First-principles data

Crystal & System & Theory & Remark & ²⁹Si isotropic hf coupling (Axx + Ayy + Azz)/3 [MHz] & ²⁹Si anisotropic HFCC A_aniso (A∥ = A_iso + 2A_aniso) [MHz] \\
\hline
3C-SiC & (V_C–P_Si) defect complex, 3C polytype, charge +2, spin 1/2, about C3v symmetry, nucleus: Si with 4 C at 1.88 to 1.91 Å, 6.27 Å from the atom with the most spin, mean of 3 alike & PBEsol on HSE06 geometries & the isotropic part lacks core polarization & -3.13 & -0.67 \\